Computed values

Task: estimate the ωB97M-V//r2SCAN+rVV10 result for the etch step (*Si)2(*SiH)SiH + H2O(g) + H2O(g) → (*Si)2(*SiH)Si(OH) + H2(g) + H2O(g) (H2O replacing H, with a second H2O as the proton's relay) on (2×1) Si(100) with H on every dimer atom, one each (in-plane supercell area: 1.18 nm2) (remark: r2SCAN+rVV10 missed its lab check on barriers).
Answer: forward activation barrier starting from the adsorbed reactant 1.57 eV, E_TS relative to the separated reactants 0.89 eV, reverse barrier from the adsorbed products 1.94 eV and overall activation energy with desorption included, taken as the largest climb from any state to a later one 1.57 eV

Task: estimate the HSE06-D3(BJ)//r2SCAN+rVV10 with a CCSD(T) cluster correction result for the etch step (*O)3Si(OCH3) + HF(g) + H2O(g) → (*O)3SiF + CH3OH(g) + H2O(g) (HF replacing OCH3, with H2O as the proton's relay) on α-cristobalite SiO2(101) with 4.9 single silanols per nm² (1.63 nm² cell) (remark: r2SCAN+rVV10 missed its lab check on barriers).
Answer: E(TS) − E(adsorbed reactants) 1.40 eV, E_TS (relative to separated reactants) 0.14 eV, reverse barrier from the adsorbed products 1.29 eV and effective barrier (largest energy rise from an earlier to a later state along the pathway, including desorption) 1.40 eV

Task: estimate the HSE06-D3(BJ)//r2SCAN+rVV10 result for the reaction BH2* → BH* + H* (decomposition of an adsorbed fragment; the group's H moves to a surface Ge atom that is three or more bonds from its site, and its B atom bonds to a surface Ge atom that is bonded to its site) at the two atoms of one dimer (Ge-BH2 and Ge-H) on otherwise clean Ge(001)-2×1 with its in-plane lattice constant strained by +1.5% (2.64 nm² simulation cell) (remark: r2SCAN+rVV10 missed its lab check on barriers; the surface rearranged as it relaxed).
Answer: ΔE‡ 1.85 eV and activation energy of the reverse reaction 1.25 eV

Task: estimate the HSE06-D3(BJ)//r2SCAN+rVV10 with a CCSD(T) cluster correction result for the etch step (*Ge)2(*GeH)Si(OH) + HF(g) + HF(g) → (*Ge)2(*GeH)SiF + HF(g) + H2O(g) (HF replacing OH, with a second HF as the proton's relay) on dimerized Si₀.₅Ge₀.₅(100) with OH at the Si end and H at the Ge end of each dimer, on alternating sides of the row (Si site, starting coordination 1 O (1.66 Å) + 3 Ge (2.39, 2.39, 2.46 Å), rupture of the 1.66 Å bond, lateral cell area 1.22 nm²) (remark: r2SCAN+rVV10 missed its lab check on barriers; one random arrangement of the alloy).
Answer: E(TS) − E(adsorbed reactants) 1.03 eV, E_TS (relative to separated reactants) 0.02 eV, reverse barrier from the adsorbed products 1.18 eV and effective barrier (largest energy rise from an earlier to a later state along the pathway, including desorption) 1.03 eV

Task: estimate the rev-vdW-DF2//r2SCAN+rVV10 result for the reaction O-H* + HfCl4 → O-HfCl3* + HCl (first ligand exchange) on TiN(111), with a full layer of O in the places of the next N, and H on one O in three (0.93 nm² simulation cell) (remark: r2SCAN+rVV10 missed its lab check on barriers; a higher saddle may lie on the way).
Answer: surface reaction barrier from the adsorbed reactant, E_act 0.72 eV, TS energy vs. separated reactants -0.42 eV, reverse barrier from the adsorbed products 1.00 eV and overall reaction barrier, maximum energy rise from any state to a subsequent state, including product desorption 0.72 eV

Task: estimate the rev-vdW-DF2//r2SCAN+rVV10 result for the reaction HfCl3* → HfCl2* + Cl* (further dissociation; following HfCl4 → HfCl3* + Cl*; the grafted Hf is bonded to three N of the surface) on clean (0001) face of β-Si₃N₄ (1.50 nm² simulation cell) (remark: not checked against measurements).
Answer: ΔE‡ 0.71 eV and activation energy of the reverse reaction 0.22 eV